Computed values

crystal	symmetry	case	functional	remark	result
Co2SiGe	P4/mmm	-2% uniaxial strain along [110]	DFT-PBEsol	-	mean density of states in a window of roughly ±0.2 eV centred on EF 0.695 states/eV per atom; mean Fermi velocity ⟨vF⟩ 3.416 10⁵ m/s; spin polarization P close to the Fermi level -37.00 %; highest spin moment of any atom 0.556 μB
CoPdNi	P3m1, #156	-3% (11-20) biaxial strain	DFT-PBE	-	mean density of states in a window of roughly ±0.2 eV centred on EF 1.233 states/eV per atom; mean Fermi velocity ⟨vF⟩ 2.908 10⁵ m/s; spin polarization P close to the Fermi level -73.54 %; highest spin moment of any atom 1.841 μB; strain energy per atom 24.80 meV/atom; mean in-plane stress σ∥ (positive = tensile) -10.36 GPa
PtAuCu2Zn4	Pmmm, #47	-	RPBE	-	mean density of states in a window of roughly ±0.2 eV centred on EF 0.266 states/eV per atom
Nb3Al5	Pmmm, #47	-	DFT-PBEsol	-	mean density of states in a window of roughly ±0.2 eV centred on EF 0.545 states/eV per atom
MnPtGa	P63/mmc, #194	-	optB86b-vdW	-	mean density of states in a window of roughly ±0.2 eV centred on EF 0.596 states/eV per atom; spin polarization P close to the Fermi level -31.51 %; highest spin moment of any atom 3.298 μB
AuInO2	P63/mmc, #194	-	DFT-PBE	doubtful	mean density of states in a window of roughly ±0.2 eV centred on EF 0.076 states/eV per atom
Ru2BSb	P21, #4	-	DFT-PBE	-	mean density of states in a window of roughly ±0.2 eV centred on EF 0.704 states/eV per atom
TiSi2C2Sn	Imm2, #44	-	DFT-PBE	-	mean density of states in a window of roughly ±0.2 eV centred on EF 0.458 states/eV per atom; spin polarization P close to the Fermi level -9.33 %; highest spin moment of any atom 1.087 μB
PrNi2Si3	P6/mmm, #191	-	DFT-PBE	-	mean density of states in a window of roughly ±0.2 eV centred on EF 1.768 states/eV per atom; highest spin moment of any atom 0.000 μB
HgPbBi2	P3m1, #156	-	DFT-PBE	-	mean density of states in a window of roughly ±0.2 eV centred on EF 0.303 states/eV per atom
La2TiMnO6	Fm-3m, #225	-	WC	-	mean density of states in a window of roughly ±0.2 eV centred on EF 0.285 states/eV per atom; spin polarization P close to the Fermi level -95.76 %; highest spin moment of any atom 1.215 μB
hexagonal MoP	-	-	DFT-PBEsol	-	mean density of states in a window of roughly ±0.2 eV centred on EF 0.392 states/eV per atom; mean Fermi velocity ⟨vF⟩ 6.198 10⁵ m/s
CuAl4	Ccce, #68	5 GPa	DFT-PBEsol	-	mean density of states in a window of roughly ±0.2 eV centred on EF 0.316 states/eV per atom
PdCu4Al4Sn	Cm, #8	+1.5% (001) biaxial strain	DFT-PBE	doubtful: the k-mesh, or the interpolation on it, may be too coarse	mean density of states in a window of roughly ±0.2 eV centred on EF 0.244 states/eV per atom
MoSeTe	-	nanosheet, in-plane εxx = εyy = +3%	DFT-PBEsol	doubtful	mean density of states in a window of roughly ±0.2 eV centred on EF 0.245 states/eV per atom
Mo5RuAl2	P-4m2	-0.8% biaxial strain in the (110) plane	DFT-PBEsol	doubtful	mean density of states in a window of roughly ±0.2 eV centred on EF 0.585 states/eV per atom
SnGe2C	P3m1, #156	-	DFT (LDA)	-	mean density of states in a window of roughly ±0.2 eV centred on EF 0.448 states/eV per atom; mean Fermi velocity ⟨vF⟩ 6.019 10⁵ m/s
TaAl3	I4/mmm, #139	-	optB86b-vdW	-	mean density of states in a window of roughly ±0.2 eV centred on EF 0.401 states/eV per atom
HfNbC2	R-3m, #166	-	LAK	-	mean density of states in a window of roughly ±0.2 eV centred on EF 0.240 states/eV per atom
ordered W0.5Mo0.5	Pmm2, #25	uniaxial strain ∥ [010]: +2.4%	DFT-r2SCAN	-	mean density of states in a window of roughly ±0.2 eV centred on EF 0.470 states/eV per atom
Al3GaN2As2	Fmm2	+1.5% shear strain between [001] and [010]	DFT-PBE	-	mean density of states in a window of roughly ±0.2 eV centred on EF 0.157 states/eV per atom; strain energy per atom 0.803 meV/atom; τ 1.054 GPa
Fe2OSe	R-3m, #166	-	DFT-PBE	-	mean density of states in a window of roughly ±0.2 eV centred on EF 0.867 states/eV per atom; mean Fermi velocity ⟨vF⟩ 2.346 10⁵ m/s; spin polarization P close to the Fermi level -37.93 %; highest spin moment of any atom 2.935 μB
PbZnSSe	P4/mmm, #123	-	r2SCAN+D3(BJ)	-	mean density of states in a window of roughly ±0.2 eV centred on EF 0.187 states/eV per atom; mean Fermi velocity ⟨vF⟩ 7.290 10⁵ m/s
NbWS2Se2	P-6m2, #187	-1% (0001) biaxial strain	RPBE	-	mean density of states in a window of roughly ±0.2 eV centred on EF 0.483 states/eV per atom